MgInAlSe4 (I-4)
functional: BLYP
calculated direct band gap: 1.633 eV

Mg4Cd3O7 (I4/mmm), on the lattice of Mg4Zn3O7
functional: HSE06 hybrid DFT
calculated bandgap energy: 1.86 eV

Cs4HCl2Br (P2/m)
functional: DFT (PBEsol)
wavenumber of the lowest-lying optical phonon at the Brillouin zone centre (negative if imaginary): 26.94 cm^-1
average electronic part of the relative permittivity: 2.662
long-wavelength index of refraction (isotropic average): 1.632

C11b Cr2Al (I4/mmm), +2% uniaxial strain along [100]
functional: HSE06 hybrid DFT
mean density of states in a window of roughly ±0.2 eV centred on E_F: 0.468 states/eV per atom
⟨v_F⟩: 4.863 10⁵ m/s
ΔE vs. the undeformed cell: 5.494 meV per atom
uniaxial normal stress (compression negative): 6.762 GPa